First-principles data

According to DFT-r2SCAN, tetragonal Pt4CoCuAl6 (I4/mmm) (-1% biaxial strain in the (001) plane) has a strain perpendicular to the (001) plane of 1.573 %.

According to DFT-r2SCAN, NbW8 (I4/mmm) (-3% biaxial strain in the (001) plane) has a strain perpendicular to the (001) plane of 2.465 %.

At the DFT-r2SCAN level, BaPdSiGe2 (I4mm) (+0.75% biaxial strain in the (001) plane) shows a strain perpendicular to the (001) plane of -0.600 %.

At the DFT-r2SCAN level, tetragonal HfTiGe2O8 (I-4) (-0.8% biaxial strain in the (001) plane) shows a strain perpendicular to the (001) plane of 0.752 %.

According to DFT-HSE06, beta-CsSnBr3 (+1.5% biaxial strain in the (001) plane) has a strain perpendicular to the (001) plane of -0.749 %.

At the DFT-PBEsol level, tetragonal Ti3Co5Al2 (P4/mmm) (+1.2% biaxial strain in the (001) plane) shows a strain perpendicular to the (001) plane of -1.167 %.

According to DFT-r2SCAN, tetragonal Mn2Co4SiGe (P4/mmm) (+2% biaxial strain in the (001) plane) has a strain perpendicular to the (001) plane of -1.976 %.

At the DFT-r2SCAN level, tetragonal Mg3Lu4Al (P4/mmm) (+1.2% biaxial strain in the (001) plane) shows a strain perpendicular to the (001) plane of -1.353 %.

According to DFT-HSE06, N-Nb2O5 (C2/m) (+1% biaxial strain in the (001) plane) has a strain perpendicular to the (001) plane of -0.469 %.

According to DFT-r2SCAN, Ti3Mo4 (I4/mmm) (+0.8% biaxial strain in the (001) plane) has a strain perpendicular to the (001) plane of -0.706 %.

At the DFT-r2SCAN level, HfTiIr4Zn2 (I-4m2) (+0.8% biaxial strain in the (001) plane) shows a strain perpendicular to the (001) plane of -1.103 %.

According to DFT-PBEsol, tetragonal Cu2CrGeSe4 (I-42m) (+3% biaxial strain in the (001) plane) has a strain perpendicular to the (001) plane of -4.731 %.

According to DFT-PBEsol, tetragonal UAuSb2 (P4/nmm) (+1% biaxial strain in the (001) plane) has a strain perpendicular to the (001) plane of -0.973 %.

At the DFT-HSE06 level, tetragonal NaNbWO6 (P-421m) (-1% biaxial strain in the (001) plane) shows a strain perpendicular to the (001) plane of 0.947 %.

According to DFT-HSE06, tetragonal AlHf2NbO8 (I-4m2) (-1.6% biaxial strain in the (001) plane) has a strain perpendicular to the (001) plane of 1.179 %.

At the DFT-r2SCAN level, tetragonal Y4LuP5 (I4/m) (+3% biaxial strain in the (001) plane) shows a strain perpendicular to the (001) plane of -0.865 %.